Simulation summary

| Compound | Space group | Functional | Remark | Result |
|---|---|---|---|---|
| GaInSe3 | Cc, no. 9 | PET-OMat-S (machine-learned potential) | - | shear modulus (Hill average) 14.59 GPa; Young's modulus (Hill average) 35.66 GPa; highest zone-centre vibration of the computed cell 263.4 cm⁻¹; Poisson's ratio (Hill average) 0.222; longitudinal speed of sound in a polycrystal 2.903 km/s; transverse speed of sound in a polycrystal 1.735 km/s |
| AgCuIn2Se2Te2 | P1, no. 1 | PET-OMat-S (machine-learned potential) | - | shear modulus (Hill average) 16.12 GPa; Young's modulus (Hill average) 43.08 GPa; Poisson's ratio (Hill average) 0.336; longitudinal speed of sound in a polycrystal 3.404 km/s; transverse speed of sound in a polycrystal 1.690 km/s; elastic Debye temperature 181.8 K |
| Zr2SSe3 | P-3m1 | GFN1-xTB (tight binding) | doubtful: it relaxed to a cell whose proportions differ from the given one's by over 8% | shear modulus (Hill average) 15.31 GPa; Young's modulus (Hill average) 40.74 GPa; elastic constant C11 89.31 GPa; elastic constant C12 27.06 GPa; elastic constant C13 21.76 GPa |
| Ir3Pb2Sn | R32, no. 155 | PET-OMAD-S (machine-learned potential) | - | shear modulus (Hill average) 42.00 GPa; Young's modulus (Hill average) 114.8 GPa; highest zone-centre vibration of the computed cell 183.4 cm⁻¹; energy of mixing from IrSn and IrPb in the P63/mmc structure 6.068 meV/atom; Poisson's ratio (Hill average) 0.366; longitudinal speed of sound in a polycrystal 3.620 km/s |
| YSc3Ag4 | P4/mmm | SevenNet-0 (machine-learned potential) | - | shear modulus (Hill average) 12.95 GPa; Young's modulus (Hill average) 36.58 GPa; elastic constant C11 93.47 GPa; elastic constant C12 51.72 GPa; elastic constant C13 63.61 GPa; elastic constant C33 77.35 GPa |
| AgCu3Rh2 | P4/mmm, no. 123 | SevenNet-l3i5 (machine-learned potential) | doubtful: it relaxed to a cell whose proportions differ from the given one's by over 8% | shear modulus (Hill average) 43.59 GPa; Young's modulus (Hill average) 120.0 GPa; elastic constant C11 199.3 GPa; elastic constant C12 132.1 GPa; elastic constant C13 154.5 GPa; elastic constant C33 175.3 GPa |
| Hg5Zn2S7 | I-4m2 | DFT (PBEsol) | - | shear modulus (Hill average) 19.40 GPa; Young's modulus (Hill average) 52.93 GPa; elastic constant C11 95.45 GPa; elastic constant C12 39.45 GPa; elastic constant C13 58.17 GPa; elastic constant C33 82.35 GPa |
| NiSeTe | Pmn21, no. 31 | MACE-MPA-0 (machine-learned potential) | - | shear modulus (Hill average) 30.74 GPa; Young's modulus (Hill average) 81.01 GPa; Poisson's ratio (Hill average) 0.318; longitudinal speed of sound in a polycrystal 4.007 km/s; transverse speed of sound in a polycrystal 2.071 km/s; elastic Debye temperature 252.3 K |
| ZnZr2N | R-3m | PET-OMat-S (machine-learned potential) | - | shear modulus (Hill average) 71.66 GPa; Young's modulus (Hill average) 178.6 GPa; elastic constant C11 249.6 GPa; elastic constant C12 69.99 GPa; elastic constant C13 66.99 GPa; elastic constant C33 166.2 GPa |
| BaScTe3 | C2/m | PET-OMat-S (machine-learned potential) | doubtful: it relaxed to a cell whose proportions differ from the given one's by over 8% | shear modulus (Hill average) 11.61 GPa; Young's modulus (Hill average) 29.96 GPa; Poisson's ratio (Hill average) 0.291; longitudinal speed of sound in a polycrystal 2.872 km/s; transverse speed of sound in a polycrystal 1.560 km/s; elastic Debye temperature 152.4 K |
| Al3GaIn2Sb6 | P-4m2, no. 115 | PET-OMAD-S+D3(BJ) (machine-learned potential) | - | shear modulus (Hill average) 24.41 GPa; Young's modulus (Hill average) 63.31 GPa; elastic constant C11 91.37 GPa; elastic constant C12 22.96 GPa; elastic constant C13 41.64 GPa; elastic constant C33 72.18 GPa |
| Al2Co4GeIn | Pmmm, no. 47 | PET-OMat-S (machine-learned potential) | - | shear modulus (Hill average) 58.52 GPa; Young's modulus (Hill average) 155.9 GPa; highest zone-centre vibration of the computed cell 312.0 cm⁻¹; energy of mixing from Co4Al3Ge and Co4In3Ge in the Pmmm structure 36.56 meV/atom; Poisson's ratio (Hill average) 0.332; longitudinal speed of sound in a polycrystal 5.468 km/s |
| Mg2ZnAl6 | C2/m | PET-MAD-S 1.6 (machine-learned potential) | - | shear modulus (Hill average) 11.23 GPa; Young's modulus (Hill average) 31.84 GPa; Poisson's ratio (Hill average) 0.418; longitudinal speed of sound in a polycrystal 5.311 km/s; transverse speed of sound in a polycrystal 1.997 km/s; elastic Debye temperature 257.1 K |
| Co3Ni2Pt | P3m1, no. 156 | PET-OMat-S (machine-learned potential) | - | shear modulus (Hill average) 101.4 GPa; Young's modulus (Hill average) 258.6 GPa; elastic constant C11 366.8 GPa; elastic constant C12 131.6 GPa; elastic constant C13 94.42 GPa; elastic constant C33 358.0 GPa |
| ordered LiMg0.5Zn0.5 | Fm-3m, no. 225 | PET-OMAD-S (machine-learned potential) | - | shear modulus (Hill average) 15.86 GPa; Young's modulus (Hill average) 40.75 GPa; elastic constant C11 37.36 GPa; elastic constant C12 28.65 GPa; elastic constant C44 34.70 GPa; Poisson's ratio (Hill average) 0.285 |
| Br4Ca3Cl4Sr | Cm, no. 8 | SevenNet-l3i5 (machine-learned potential) | - | shear modulus (Hill average) 9.39 GPa; Young's modulus (Hill average) 24.20 GPa; highest zone-centre vibration of the computed cell 215.1 cm⁻¹; energy of mixing from SrClBr and CaClBr in the P21/m structure 3.369 meV/atom; Poisson's ratio (Hill average) 0.289; longitudinal speed of sound in a polycrystal 3.234 km/s |
| BiIn4NP2 | Pmm2, no. 25 | N12 | - | shear modulus (Hill average) 17.90 GPa; Young's modulus (Hill average) 48.96 GPa; Poisson's ratio (Hill average) 0.368; longitudinal speed of sound in a polycrystal 3.727 km/s; transverse speed of sound in a polycrystal 1.704 km/s; elastic Debye temperature 195.4 K |
| Mn2As3P5 | P1 | SevenNet-l3i5 (machine-learned potential) | - | shear modulus (Hill average) 38.79 GPa; Young's modulus (Hill average) 103.3 GPa; highest zone-centre vibration of the computed cell 439.9 cm⁻¹; Poisson's ratio (Hill average) 0.331; longitudinal speed of sound in a polycrystal 5.526 km/s; transverse speed of sound in a polycrystal 2.778 km/s |
| PbPd5 | C2/m, no. 12 | PET-MAD-S 1.6 (machine-learned potential) | - | shear modulus (Hill average) 35.57 GPa; Young's modulus (Hill average) 98.43 GPa; Poisson's ratio (Hill average) 0.384; longitudinal speed of sound in a polycrystal 3.866 km/s; transverse speed of sound in a polycrystal 1.679 km/s; elastic Debye temperature 223.1 K |
| CaGa3LiRu | R3m, no. 160 | PET-OMAD-S (machine-learned potential) | - | shear modulus (Hill average) 43.70 GPa; Young's modulus (Hill average) 111.4 GPa; elastic constant C11 126.8 GPa; elastic constant C12 45.03 GPa; elastic constant C13 59.30 GPa; elastic constant C33 174.8 GPa |
| AlSiW6 | Pm-3, no. 200 | SevenNet-0 (machine-learned potential) | - | shear modulus (Hill average) 91.28 GPa; Young's modulus (Hill average) 248.9 GPa; elastic constant C11 536.0 GPa; elastic constant C12 187.6 GPa; elastic constant C44 57.40 GPa; Poisson's ratio (Hill average) 0.363 |
| alpha-PbO2-type calcium chloride | - | r2SCAN meta-GGA | - | shear modulus (Hill average) 11.74 GPa; Young's modulus (Hill average) 31.38 GPa; energy relative to the Pnnm structure -1.04 meV/atom; Poisson's ratio (Hill average) 0.336; longitudinal speed of sound in a polycrystal 4.641 km/s |
| SrZrO2S | P4mm | SevenNet-l3i5 (machine-learned potential) | - | shear modulus (Hill average) 36.68 GPa; Young's modulus (Hill average) 96.99 GPa; elastic constant C11 184.5 GPa; elastic constant C12 64.33 GPa; elastic constant C13 68.73 GPa; elastic constant C33 92.79 GPa |
| CuGa2AsTe2 | I-4m2 | PET-MAD-S 1.6 (machine-learned potential) | - | shear modulus (Hill average) 28.58 GPa; Young's modulus (Hill average) 72.98 GPa; elastic constant C11 98.49 GPa; elastic constant C12 22.10 GPa; elastic constant C13 42.09 GPa; elastic constant C33 80.41 GPa |
| Sn4SSeTe2 | R-3m | PET-MAD-S 1.6 (machine-learned potential) | - | shear modulus (Hill average) 23.88 GPa; Young's modulus (Hill average) 60.57 GPa; elastic constant C11 74.29 GPa; elastic constant C12 25.69 GPa; elastic constant C13 32.30 GPa; elastic constant C33 63.44 GPa |
| Bi2La2PSbY2 | P2/m, no. 10 | PET-MAD-S 1.6 (machine-learned potential) | - | shear modulus (Hill average) 31.77 GPa; Young's modulus (Hill average) 79.29 GPa; highest zone-centre vibration of the computed cell 214.9 cm⁻¹; energy of mixing from La4PSbBi2 and Y4PSbBi2 in the P2/m structure 16.20 meV/atom; Poisson's ratio (Hill average) 0.248; longitudinal speed of sound in a polycrystal 3.745 km/s |
| La3S4Sc | Pm-3m, no. 221 | SevenNet-0 (machine-learned potential) | - | shear modulus (Hill average) 30.13 GPa; Young's modulus (Hill average) 80.72 GPa; highest zone-centre vibration of the computed cell 253.4 cm⁻¹; energy of mixing from ScS and LaS in the Fm-3m structure 75.59 meV/atom; Poisson's ratio (Hill average) 0.340; longitudinal speed of sound in a polycrystal 4.905 km/s |
| ordered HfGa0.5Al1.5 | R-3m, no. 166 | PET-OMAD-S (machine-learned potential) | - | shear modulus (Hill average) 84.16 GPa; Young's modulus (Hill average) 203.0 GPa; elastic constant C11 226.4 GPa; elastic constant C12 57.32 GPa; elastic constant C13 59.96 GPa; elastic constant C33 227.9 GPa |
| In2BAlSb2P2 | P1 | PET-OMat-S (machine-learned potential) | - | shear modulus (Hill average) 35.94 GPa; Young's modulus (Hill average) 90.62 GPa; Poisson's ratio (Hill average) 0.261; Vickers hardness (empirical estimate) 5.426 GPa; longitudinal speed of sound in a polycrystal 4.775 km/s; transverse speed of sound in a polycrystal 2.716 km/s |
| CaSe4Sn3 | Cmmm, no. 65 | PET-OMat-S (machine-learned potential) | - | shear modulus (Hill average) 24.70 GPa; Young's modulus (Hill average) 63.34 GPa; Poisson's ratio (Hill average) 0.282; longitudinal speed of sound in a polycrystal 3.914 km/s; transverse speed of sound in a polycrystal 2.156 km/s; elastic Debye temperature 236.1 K |
| CdHg2Se3 | Cmc21, no. 36 | Stillinger-Weber (force field) | - | shear modulus (Hill average) 22.48 GPa; Young's modulus (Hill average) 58.98 GPa; highest zone-centre vibration of the computed cell 240.4 cm⁻¹; Poisson's ratio (Hill average) 0.312; longitudinal speed of sound in a polycrystal 3.329 km/s; transverse speed of sound in a polycrystal 1.740 km/s |
| Pb5S4Se2Sn | P-3m1, no. 164 | DFT (PBEsol) | - | shear modulus (Hill average) 31.34 GPa; Young's modulus (Hill average) 79.56 GPa; elastic constant C11 97.36 GPa; elastic constant C12 29.53 GPa; elastic constant C13 45.67 GPa; elastic constant C33 81.12 GPa |